r2SCAN run on La1 Ni1 P2 Sc1 in P6_3mc, (10-10) face, slab thickness = 13.8 Å finished: surface energy per unit area = 1.86 J/m²
HSE06 run on Al4 Au1 Pd1 in P4/mmm, (101) face, slab thickness = 3.4 Å (remark: doubtful: it includes the strain energy of another functional's geometry) finished: surface energy per unit area = 1.01 J/m²
r2SCAN run on RbSrSb in P4/nmm, (100) surface, 5.6 Å film finished: surface energy per unit area = 0.34 J/m²
r2SCAN run on Fe1 Ta4 Zn1 in P4/mcc, (101) face, slab thickness = 5.8 Å finished: surface energy per unit area = 2.74 J/m²
HSE12 run on BaPdGa in P213, (001) surface, 10.2 Å film (remark: doubtful: it includes the strain energy of another functional's geometry) finished: surface energy per unit area = 0.70 J/m²
PBEsol run on Ni1 Si1 Zr1 in Imm2, (100) face, slab thickness = 3.9 Å finished: surface energy per unit area = 2.41 J/m²
PBEsol run on F1 Lu1 O3 Se1 in P2_1/m, (100) face, slab thickness = 8.5 Å finished: surface energy per unit area = 0.45 J/m²
PBEsol run on C1 Hf2 N1 in P4/nmm, (100) face, slab thickness = 8.0 Å finished: surface energy per unit area = 3.52 J/m²
PET-OMAD-S (machine-learned potential) run on Zr2V3Ru in P63/mmc, (10-10) surface, 4.5 Å film finished: surface energy per unit area = 2.20 J/m²
r2SCAN+D3(BJ) run on Ge1 O4 Ti1 in C2/m, (110) face, slab thickness = 7.0 Å finished: surface energy per unit area = 0.87 J/m²
PBEsol run on RhNi3Al4 in P4/mmm, (110) surface, 4.1 Å film finished: surface energy per unit area = 1.93 J/m²
WC run on Pd in R-3m, (0001) surface, 6.8 Å film (remark: doubtful: it includes the strain energy of another functional's geometry) finished: surface energy per unit area = 1.62 J/m²; vs observed: Pd (fcc, Fm-3m): mean surface energy 2.1 J/m²